First-principles data

- gas-phase dissociative ionization e⁻ + TiCp(OMe)2 → TiCp(OMe) + OCH3⁺ (rearranged) + 2 e⁻: B2GP-PLYP-D3(BJ)//ωB97X-D3(BJ) (remark: not checked against measurements) thermochemical threshold energy at 0 K 11.65 eV
- electron-impact cracking of GeH3(SiH3) gas to GeH2(SiH3)⁺ + H + 2e⁻: ωB97M-V//ωB97X-D3(BJ) (remark: not checked against measurements) thermochemical threshold energy at 0 K 10.85 eV
- free-electron attachment to gas-phase Rh(PF3) producing the atomic rhodium anion and neutral PF3: B2GP-PLYP-D3(BJ)//ωB97X-D3(BJ) (remark: not checked against measurements; an atom's spin-orbit lowering may be too small) thermochemical threshold energy at 0 K 1.41 eV
- gas-phase dissociative electron attachment e⁻ + NbMe → Nb⁻ + CH3: PBE0-D3(BJ)//ωB97X-D3(BJ) (remark: not checked against measurements; an atom's spin-orbit lowering may be too small) thermochemical threshold energy at 0 K 1.98 eV
- gas-phase dissociative electron attachment e⁻ + AlMe(nBu) → Al(nBu) + CH3⁻: B2GP-PLYP-D3(BJ)//ωB97X-D3(BJ) (remark: not checked against measurements) thermochemical threshold energy at 0 K 1.94 eV
- the gas-phase ion-pair formation e⁻ + GeH3(tBu) → GeH2(tBu)⁺ + H⁻ + e⁻: PBE0-D3(BJ)//ωB97X-D3(BJ) (remark: not checked against measurements) thermochemical threshold energy at 0 K 9.82 eV
- gas-phase dissociative electron attachment e⁻ + Zr(NH2)2(NMe2)2 → Zr(NH2)(NMe2)2⁻ + NH2: ωB97M-V//ωB97X-D3(BJ) (remark: not checked against measurements) thermochemical threshold energy at 0 K 4.20 eV
- MoO2 + I⁺ + 2e⁻ channel in the electron ionization of gas-phase MoO2I: CCSD(T)//ωB97X-D3(BJ) (remark: not checked against measurements; some of this molecule's thresholds have a large triples correction; includes a large, rough spin-orbit shift) thermochemical threshold energy at 0 K 13.50 eV